Computed values

KY2CuS4 (potassium yttrium copper sulfide) (Cmcm) was studied in DFT-HSE06, where its theoretical least direct gap equals 2.08 eV and its theoretical band gap with spin-orbit coupling equals 1.93 eV.

Within DFT-HSE06, SrCrCmZrO6 (R3m) is found to have a theoretical least direct gap of 4.73 eV and a theoretical band gap with spin-orbit coupling of 4.30 eV.